Compound  System  Theory  Remark  Lowest-formation-energy charge state across the whole amorphous Si<sub>3</sub>N<sub>4</sub> band gap [e]
a regular O atom (as a self-trapping site) near the interface of SiO2 on Si3N4  1.7 Å into the amorphous SiO2 from interface 2, at a site bonded to 2 Si  HSE06  one site in one model; shallow levels aren't counted  0.00